Simulation summary

Crystal, Symmetry, Functional, Remark, Magnetic moment [Bohr magnetons per atom]
Mg8Cd23GeSe32, "P-42m, tetragonal", HSEsol, -, 0.00
Y11Al20WO48, "F222, orthorhombic", r²SCAN, -, 0.04
galena (PbS), Fm-3m, vdW-DF3-opt2, -, 0.00
LiCuO, "I4/mmm, tetragonal", r²SCAN, -, 0.00
Ti3SnO8, "Cmmm, orthorhombic", r²SCAN, -, 0.00
BaTe2O6, "Cmcm, orthorhombic", r²SCAN0, -, 0.00
BaCu3Si2, "C2/m, monoclinic", revTPSS, -, 0.00
CON2S2, "P2_12_12_1, orthorhombic", r²SCAN+rVV10, -, 0.00
Ba2PdGa, "R3m, rhombohedral", r²SCAN+rVV10, the magnetic order is undecided, 0.19
Mg8BeZn7Si16As32, "I-4, tetragonal", r²SCANh, -, 0.00
strontium lutetium oxide (SrLu2O4), "Pnma, orthorhombic", HSE, -, 0.00
Cu7Ag, "Fm-3m, cubic", r²SCAN, -, 0.00
CsSmCdTe3, "Cmcm, orthorhombic", HSE06+D3, 4f moments left out, 0.00
Mg6Pt5Zn, "P2/m, monoclinic", r²SCAN, -, 0.00
ThBi, "Pm-3m, cubic", r²SCAN+rVV10, -, 0.36
MgCd2Te3, "Cc, monoclinic", HSE, -, 0.00
Bi14O20(SO4), "Cm, monoclinic", r²SCAN, -, 0.00
Ca12Bi7GaGe12O48, "R-3, rhombohedral", r²SCANh, -, 0.00
La4Co3O9, "Pnma, orthorhombic", r²SCAN+U, -, 0.00
CdAlBO4, I-4, r²SCAN+rVV10, -, 0.00
Zn3MoN4, "Pmm2, orthorhombic", HSE, -, 0.00
CuMg3O4, "I4/mmm, tetragonal", r²SCAN, the magnetic order is undecided, 0.12
YSc2Mg2, "I4/mmm, tetragonal", GGA-PBEsol, -, 0.00
Sr3AlO4F, "I4/mcm, tetragonal", r²SCAN, -, 0.00
LN-type zinc metatitanate, -, r²SCANh, -, 0.00
Ti11Se4, "C2/m, monoclinic", r²SCAN, -, 0.00
BaLaAlO4, P212121, r²SCAN, -, 0.00
ThCr2Si2-type LaIr2Si2, -, GGA-PBEsol, -, 0.00
tetraboron carbide (B4C), "Cm, monoclinic", r²SCAN+rVV10, -, 0.00
Rb2SnAs2Se6, "P-3, trigonal", vdW-DF3-opt2, -, 0.00
Ni4Cu5, "I4/mmm, tetragonal", r²SCAN, -, 0.00
HoTaO4, P2/c, r²SCAN+rVV10, 4f moments left out, 0.00